Calculations on MoPtPd (Imm2) with PBEsol yield a mean density of states in a window of roughly ±0.2 eV centred on EF of 0.655 states/eV per atom and an average Fermi velocity of 4.739 10⁵ m/s. Calculations on the (010) surface of Li2ZrO3 (Cmmm) (14.2 Å thick film) with vdW-DF-cx yield a CBM depth below vacuum of 2.38 eV. With TM, we obtain for TiVWSi6 (P2) a mean density of states in a window of roughly ±0.4 eV centred on EF of 0.367 states/eV per atom. With r2SCAN, we obtain for the (11-20) surface of TiTaCN (R3m) (6.1 Å thick film) a mean nearest-neighbour distance of 2.052 Å, a vertical distance between the film's topmost and bottommost nuclei of 4.689 Å and a shortest interatomic distance of 1.994 Å.